We ran PBE on ZrWB4 (space group P-6m2) and found that its unit-cell parameter a is 3.067 Å, its unit cell dimension c is 14.92 Å, its crystallographic density Dx is 8.697 g/cm3, its average nearest-neighbor distance ⟨dNN⟩ is 1.980 Å, its minimum distance from B to its nearest neighbors is 1.771 Å and its distance from boron to the furthest atom in its first coordination sphere is 1.859 Å.
When C11b NbSi2 (space group I4/mmm) (-0.5% equibiaxial strain in (001)) is calculated with LDA, the unit-cell parameter a is 3.228 Å, the unit cell dimension c is 8.184 Å, the crystallographic density Dx is 5.807 g/cm3, the average nearest-neighbor distance ⟨dNN⟩ is 2.651 Å, the minimum distance from Nb to its nearest neighbors is 2.667 Å and the distance from niobium to the furthest atom in its first coordination sphere is 2.713 Å. Experiment gives unstrained NbSi2 (P6222) a density of 5.7 g/cm³ (X-ray).
We ran PBEsol on orthorhombic MgZnO2 (space group Pmn21) (-1% equibiaxial strain in (001)) and found that its unit-cell parameter a is 3.236 Å, its cell parameter along the b axis is 5.418 Å, its unit cell dimension c is 5.615 Å, its crystallographic density Dx is 4.106 g/cm3, its average nearest-neighbor distance ⟨dNN⟩ is 1.943 Å and its minimum distance from O to its nearest neighbors is 1.942 Å.
When orthorhombic TaAlB4 (space group Pmmm) is calculated with PBE, the unit-cell parameter a is 3.035 Å, the cell parameter along the b axis is 3.322 Å, the unit cell dimension c is 5.274 Å, the crystallographic density Dx is 7.842 g/cm3 and the average nearest-neighbor distance ⟨dNN⟩ is 1.961 Å.
We ran PBEsol on monoclinic Mg2SnGeN4 (space group Pc) (-2% strain applied along the [001] axis) and found that its unit-cell parameter a is 5.312 Å, its cell parameter along the b axis is 5.748 Å, its unit cell dimension c is 8.411 Å, its crystallographic density Dx is 4.833 g/cm3, its average nearest-neighbor distance ⟨dNN⟩ is 1.936 Å and its minimum distance from Mg to its nearest neighbors is 2.037 Å.
When hexagonal NaSrP (space group P-62m) (-1% equibiaxial strain in (0001)) is calculated with PBE, the unit-cell parameter a is 7.622 Å, the unit cell dimension c is 4.519 Å, the crystallographic density Dx is 3.103 g/cm3, the average nearest-neighbor distance ⟨dNN⟩ is 3.006 Å, the minimum distance from Na to its nearest neighbors is 2.916 Å and the distance from sodium to the furthest atom in its first coordination sphere is 3.559 Å.
We ran PBE+D3(BJ) on trigonal Sn3S5Se (space group P3m1) (-2.25% equibiaxial strain in (0001)) and found that its unit-cell parameter a is 3.613 Å, its unit cell dimension c is 17.85 Å, its crystallographic density Dx is 4.900 g/cm3, its average nearest-neighbor distance ⟨dNN⟩ is 2.579 Å, its minimum distance from S to its nearest neighbors is 2.567 Å and its distance from sulfur to the furthest atom in its first coordination sphere is 2.571 Å.
We ran r2SCAN on Si4C3Ge (space group Amm2) (+2.4% uniaxial strain along [010]) and found that its unit-cell parameter a is 3.194 Å, its cell parameter along the b axis is 6.821 Å, its unit cell dimension c is 9.373 Å, its crystallographic density Dx is 3.594 g/cm3, its average nearest-neighbor distance ⟨dNN⟩ is 1.963 Å and its minimum distance from Ge to its nearest neighbors is 2.233 Å.
We ran PBE on SrScCu10 (space group P6/mmm) (at 4 GPa) and found that its unit-cell parameter a is 5.003 Å, its unit cell dimension c is 8.104 Å, its crystallographic density Dx is 7.260 g/cm3, its average nearest-neighbor distance ⟨dNN⟩ is 2.540 Å, its minimum distance from Cu to its nearest neighbors is 2.458 Å and its distance from copper to the furthest atom in its first coordination sphere is 2.518 Å.
We ran PBE on rhombohedral In4GaSb5 (space group R3m) and found that its unit-cell parameter a is 4.636 Å, its unit cell dimension c is 56.78 Å, its crystallographic density Dx is 5.363 g/cm3, its average nearest-neighbor distance ⟨dNN⟩ is 2.817 Å, its minimum distance from Sb to its nearest neighbors is 2.702 Å and its distance from antimony to the furthest atom in its first coordination sphere is 2.874 Å.
When MgCd2HgTe4 (space group Pm) is calculated with PBEsol, the unit-cell parameter a is 6.464 Å, the cell parameter along the b axis is 4.598 Å, the unit cell dimension c is 9.179 Å, the crystallographic density Dx is 5.845 g/cm3, the average nearest-neighbor distance ⟨dNN⟩ is 2.800 Å and the angle between the a and c axes of the conventional cell is 90.00 degrees.
We ran PBE on orthorhombic ScPb2NbO6 (space group Pmm2) and found that its unit-cell parameter a is 4.014 Å, its cell parameter along the b axis is 8.098 Å, its unit cell dimension c is 4.441 Å, its crystallographic density Dx is 7.458 g/cm3 and its average nearest-neighbor distance ⟨dNN⟩ is 2.041 Å.
When B2 CoFe is calculated with PBEsol, the unit-cell parameter a is 2.811 Å, the crystallographic density Dx is 8.581 g/cm3, the average nearest-neighbor distance ⟨dNN⟩ is 2.434 Å, the minimum distance from Co to its nearest neighbors is 2.434 Å and the distance from cobalt to the furthest atom in its first coordination sphere is 2.434 Å. As measured, CoFe (Pm-3m) has a = 2.855 Å (CsCl type (B2)) and a density of 8.23 g/cm³ (wairauite, calculated from X-ray cell).
We ran PBEsol on tetragonal GeBi2S2Te2 (space group I-4m2) (at a pressure of 2 GPa) and found that its unit-cell parameter a is 5.836 Å, its unit cell dimension c is 10.74 Å, its crystallographic density Dx is 7.351 g/cm3, its average nearest-neighbor distance ⟨dNN⟩ is 2.769 Å, its minimum distance from Te to its nearest neighbors is 2.952 Å and its distance from tellurium to the furthest atom in its first coordination sphere is 3.132 Å.
When spinel ZnNi2O4 is calculated with PBE, the unit-cell parameter a is 8.281 Å, the crystallographic density Dx is 5.772 g/cm3 and the average nearest-neighbor distance ⟨dNN⟩ is 1.968 Å.
We ran PBEsol on cubic CuNi4FeS8 (space group F-43m) (+2% strain applied along the [111] axis) and found that its unit-cell parameter a is 9.349 Å, its crystallographic density Dx is 4.965 g/cm3, its average nearest-neighbor distance ⟨dNN⟩ is 2.185 Å, its minimum distance from Ni to its nearest neighbors is 2.244 Å, its distance from nickel to the furthest atom in its first coordination sphere is 2.277 Å and its mean transverse strain ε_trans is -0.703 %.
We ran PBE on rhombohedral MgSnN2 (space group R3m) (at a pressure of 2.5 GPa) and found that its unit-cell parameter a is 3.416 Å, its unit cell dimension c is 16.83 Å, its crystallographic density Dx is 5.011 g/cm3, its average nearest-neighbor distance ⟨dNN⟩ is 2.052 Å, its minimum distance from Sn to its nearest neighbors is 2.003 Å and its distance from tin to the furthest atom in its first coordination sphere is 2.148 Å.
We ran PBE on orthorhombic Mn2TaSi2 (space group Pbcm) and found that its unit-cell parameter a is 7.338 Å, its cell parameter along the b axis is 7.093 Å and its unit cell dimension c is 4.941 Å.
We ran PBE on tetragonal TeMoO6 (space group P4/mmm) (at a pressure of 5 GPa) and found that its unit-cell parameter a is 5.329 Å, its unit cell dimension c is 3.770 Å, its crystallographic density Dx is 4.955 g/cm3, its average nearest-neighbor distance ⟨dNN⟩ is 1.883 Å, its minimum distance from Mo to its nearest neighbors is 1.882 Å and its distance from molybdenum to the furthest atom in its first coordination sphere is 1.885 Å.
When cubic LuYCo4 (space group F-43m) is calculated with PBE, the unit-cell parameter a is 7.114 Å, the crystallographic density Dx is 9.216 g/cm3, the average nearest-neighbor distance ⟨dNN⟩ is 2.654 Å, the minimum distance from Y to its nearest neighbors is 2.950 Å and the distance from yttrium to the furthest atom in its first coordination sphere is 3.081 Å.
When rhombohedral AuScSbCl (space group R3m) (at a pressure of 1.5 GPa) is calculated with PBE, the unit-cell parameter a is 4.444 Å, the unit cell dimension c is 18.16 Å, the crystallographic density Dx is 6.400 g/cm3 and the average nearest-neighbor distance ⟨dNN⟩ is 2.729 Å.
When cubic Re2FeCo20B6 (space group Fm-3m) is calculated with PBE, the unit-cell parameter a is 10.44 Å.
When YScIn2N4 (space group Pmm2) (-0.8% uniaxial strain along [100]) is calculated with PBE, the unit-cell parameter a is 3.324 Å, the cell parameter along the b axis is 4.758 Å, the unit cell dimension c is 6.580 Å, the crystallographic density Dx is 6.694 g/cm3, the average nearest-neighbor distance ⟨dNN⟩ is 2.308 Å and the minimum distance from Sc to its nearest neighbors is 2.266 Å.
We ran PBE on NiSn2Sb2 (space group P-3m1) (at 2 GPa) and found that its unit-cell parameter a is 3.357 Å, its unit cell dimension c is 24.22 Å, its crystallographic density Dx is 7.584 g/cm3, its average nearest-neighbor distance ⟨dNN⟩ is 3.000 Å and its avg. NN distance at the Ni site (6 neighbors) is 2.466 Å.
When cubic perovskite BaMoO3 (at a pressure of 15 GPa) is calculated with PBE, the unit-cell parameter a is 3.964 Å, the crystallographic density Dx is 7.499 g/cm3, the average nearest-neighbor distance ⟨dNN⟩ is 2.146 Å, the minimum distance from Mo to its nearest neighbors is 1.982 Å, the distance from molybdenum to the furthest atom in its first coordination sphere is 1.982 Å and the relative volume change is -6.939 %. Measurements on BaMoO3 (cubic perovskite, Pm-3m) at ambient pressure find a = 4.04 Å. Measurements on BaMoO3 (perovskite type, Pm-3m) at ambient pressure find a density of 7.079 g/cm³ (X-ray cell volume).
When Li6CSe (space group P-6m2) is calculated with PBEsol (remark: doubtful), the unit-cell parameter a is 4.047 Å, the unit cell dimension c is 7.329 Å, the average nearest-neighbor distance ⟨dNN⟩ is 2.177 Å and the distance from lithium to the furthest atom in its first coordination sphere is 2.564 Å.
We ran PBEsol on a sheet of BiSbSe2Te and found that its unit-cell parameter a is 4.139 Å, its average nearest-neighbor distance ⟨dNN⟩ is 2.886 Å, its out-of-plane distance between the outermost atoms is 7.185 Å, its minimum distance from Sb to its nearest neighbors is 2.801 Å and its distance from antimony to the furthest atom in its first coordination sphere is 3.129 Å.
When rhombohedral Zn7S4Se3 (space group R3m) (-0.8% equibiaxial strain in (0001)) is calculated with r2SCAN, the unit-cell parameter a is 3.863 Å, the unit cell dimension c is 67.13 Å, the crystallographic density Dx is 4.726 g/cm3, the average nearest-neighbor distance ⟨dNN⟩ is 2.356 Å, the minimum distance from S to its nearest neighbors is 2.326 Å and the distance from sulfur to the furthest atom in its first coordination sphere is 2.353 Å.
When monoclinic FeHfF7 (space group P21/m) is calculated with PBE+U, the unit-cell parameter a is 5.442 Å, the cell parameter along the b axis is 5.499 Å, the unit cell dimension c is 8.792 Å and the angle between the a and c axes of the conventional cell is 98.10 degrees.
We ran PBEsol on rhombohedral ScBi2FeO6 (space group R3) (+2.4% strain applied along the [0001] axis) and found that its unit-cell parameter a is 5.621 Å, its unit cell dimension c is 14.41 Å, its crystallographic density Dx is 7.768 g/cm3, its average nearest-neighbor distance ⟨dNN⟩ is 2.056 Å, its minimum distance from Bi to its nearest neighbors is 2.283 Å and its distance from bismuth to the furthest atom in its first coordination sphere is 2.502 Å.
When monoclinic TaNbO5 (space group Pm) (-3% strain applied along the [001] axis) is calculated with PBE, the unit-cell parameter a is 3.894 Å, the cell parameter along the b axis is 3.871 Å, the unit cell dimension c is 6.636 Å, the crystallographic density Dx is 6.014 g/cm3, the average nearest-neighbor distance ⟨dNN⟩ is 1.926 Å and the minimum distance from O to its nearest neighbors is 1.869 Å.
We ran PBE on triclinic Si9Ge3N16 (space group P1) (-1% equibiaxial strain in (100)) and found that its unit-cell parameter a is 5.774 Å, its cell parameter along the b axis is 7.844 Å, its unit cell dimension c is 7.864 Å, its crystallographic density Dx is 3.736 g/cm3, its average nearest-neighbor distance ⟨dNN⟩ is 1.745 Å and its minimum distance from N to its nearest neighbors is 1.717 Å.